{"compound": "GaIn3P2Sb2", "space_group": "R3m", "system": "(11-20) slab, film thickness 8.6 Å", "method": "GGA-PBEsol", "conduction band minimum below the vacuum level [eV]": 3.92}
{"compound": "CrRb2F6", "space_group": "Fm-3m", "system": "v_F^0, 36 atoms per supercell", "method": "r²SCAN", "average nearest-neighbor outward relaxation at the defect site [Å]": 0.015, "maximum change in position of a host atom [Å]": 0.228}
{"compound": "Zn2PdTa", "space_group": "P4/mmm", "method": "r²SCAN", "a [Å]": 2.908, "c-axis length [Å]": 7.019}
{"compound": "LaIrPtGa2", "space_group": "Cmme", "system": "Ge substituting for Ga (5-fold site), 1 in 12", "method": "GGA-PBEsol", "a [Å]": 6.062, "lattice parameter b [Å]": 6.069, "c-axis length [Å]": 10.20, "average distance from the dopant site to its 5 nearest neighbors [Å]": 2.462, "relative change in mean atomic volume [%]": -0.169}
{"compound": "Sn2RhLa", "space_group": "Cmcm", "system": "(1 0 0) slab, film thickness 11.3 Å", "method": "HSE", "remark": "doubtful: it includes the strain energy of another functional's geometry", "surface energy [J/m^2]": 1.16}
{"compound": "Ga3Al19In2Sb24", "space_group": "P31m", "system": "middle pair", "method": "r²SCAN", "binding energy Eb of the defect pair (negative for attraction) [eV]": -0.031}
{"compound": "YSc4AlN6", "space_group": "C2/m", "system": "(100) surface, 9.5 Å film", "method": "GGA-PBEsol", "remark": "doubtful: the cell's symmetry or starting geometry may have kept it from a lower structure", "surface energy [J/m^2]": 2.72}
{"compound": "CoRhHfSc", "space_group": "F-43m", "system": "(1 1 0) slab, film thickness 4.5 Å", "method": "r²SCAN", "surface energy [J/m^2]": 1.83}
{"compound": "Al7P3As4", "space_group": "P1", "method": "TPSS", "theoretical largest spacing between adjacent energy levels near the Fermi level [eV]": 1.476, "theoretical highest occupied to lowest unoccupied eigenvalue gap [eV]": 1.476}
{"compound": "GeSi2", "space_group": "I4_1/amd", "system": "Si_Ge^0, 30 atoms per supercell", "method": "HSE", "theoretical largest spacing between adjacent energy levels near the Fermi level [eV]": 1.058, "theoretical highest occupied to lowest unoccupied eigenvalue gap [eV]": 1.058}
{"compound": "TiWNiCu", "space_group": "P4mm", "method": "LDA", "largest on-site spin moment [μ_B]": 0.000}
{"compound": "Ag6AsPSe8", "space_group": "Pm", "method": "r²SCAN", "average distance from P to its 4 nearest neighbors [Å]": 2.236, "average distance from As to its 4 nearest neighbors [Å]": 2.356}